- Si(111), with one H on each top Si atom, etch step (*Si)3SiF + HF(g) + HF(g) → (*Si)2SiF2 + *SiH + HF(g) (HF breaking the Si-Si back bond, with a second HF as the proton's relay), 1.15 nm² cell: r²SCAN+rVV10 zero-point correction to the activation barrier (from the adsorbed state) -0.14 eV, zero-point correction to the transition-state energy (relative to the separated reactants) 0.01 eV, zero-point correction to the co-adsorption energy of both molecules before reaction 0.15 eV, zero-point correction to the reaction energy (from the separated reactants to the separated products) 0.03 eV